Formula; Space group; System; Functional; Remark; Result
C2H4 adsorbed on fluorinated rutile TiO2(110), with 5.2 terminal F and 5.2 bridging F per nm²; -; coverage 0.87 per nm², intact; r2SCAN+rVV10; "not checked against measurements; depends on the slab's thickness; the surface is metastable, as it has a lower form"; binding energy to the surface (negative if bound) -0.23 eV
cubic RuAl; Pm-3m; boron trapped by the ruthenium vacancy, 7 Ru and 1 Al neighbouring B, after migration of one Al from its own sublattice to that of Ru; r2SCAN; not checked against measurements; "binding energy of interstitial boron to the vacancy excluding ZPE (positive for attraction) 0.83 eV; interstitial B–vacancy binding energy including zero-point energy (positive = attractive) 0.91 eV"